PBEsol ΔSCF on r2SCAN+rVV10 geometries predicts that a surface O atom (bonded to O and 3 La; 1.4 Å below the adsorbate-free surface's top heavy atom) beside reacted F2 (split into 2 × F (on La)) on La2O3(0001) (hexagonal phase, clean surface) (coverage = 0.83/nm2) (remark: its lab check passed, but had no case like this; the substrate's O line converged slowly; other products may be lower; a little less sure, as it converged slowly) has a core-level O 1s binding-energy shift (relative to the substrate's own line) of 2.97 eV. LAK on r2SCAN geometries predicts that an In atom (neighbours O at 2.11, 2.12, 2.19, 2.19 and 2.30 Å; nearest metal Zn at 3.09 Å; 4.18 Å from the defect) at an O vacancy with one H 2.7 Å away (charge 0; as H on metal; the missing O was bonded to 1 In, 1 Ga and 1 Zn; the metals nearest to the vacant site are In at 2.0 Å, Zn at 2.1 Å, Zn at 2.3 Å, Zn at 3.1 Å and In at 3.2 Å) in amorphous InGaZnO4 (remark: a learned potential made the glass; the structure isn't a minimum in HSE06; it may ionize in a larger cell; this form is never the stable one in HSE06) has a net s spin on the atom (in its PAW sphere) of 0.004 electrons, a net p spin on the atom (in its PAW sphere) of 0.001 electrons and a net d spin on the atom (in its PAW sphere) of 0.000 electrons.